Computed values

Compound; Space group; System; Method; Remark; Result
YRh2GaSi; P4/nmm; (100) surface, 4.1 Å film; AM05; -; mean density of states in a window of roughly ±0.2 eV centred on E_F 0.458 states/eV per atom
(100)-oriented BaPtGa₃ surface; I4mm; 11.2 Å film; r2SCAN; -; mean density of states in a window of roughly ±0.2 eV centred on E_F 0.583 states/eV per atom
LuVO3; Pnma; (001) surface, 10.3 Å film; PBEsol; -; "mean density of states in a window of roughly ±0.2 eV centred on E_F 0.461 states/eV per atom; spin polarization near the Fermi level 99.99 %; largest local spin magnetic moment μ_spin 1.536 μB"
TiRuRhZn; -; (110)-oriented slab, about 9 Å thick, with Ir for the outermost Rh; vdW-DF-cx; -; mean density of states in a window of roughly ±0.2 eV centred on E_F 0.695 states/eV per atom
Sr₂MgAu; -; (110)-oriented slab, about 8 Å thick (on the ordered crystal's own axes); LDA; doubtful; mean density of states in a window of roughly ±0.2 eV centred on E_F 0.907 states/eV per atom
RuNi; P3m1; -; HISS; -; mean density of states in a window of roughly ±0.2 eV centred on E_F 0.582 states/eV per atom
Ag₅Cu₄; P3̄m1; -; HSE06; -; mean density of states in a window of roughly ±0.2 eV centred on E_F 0.227 states/eV per atom
MoNiCu; P6̄m2; -; HSE06; -; "mean density of states in a window of roughly ±0.2 eV centred on E_F 0.282 states/eV per atom; mean magnitude of the group velocity on the Fermi surface 5.981 10⁵ m/s"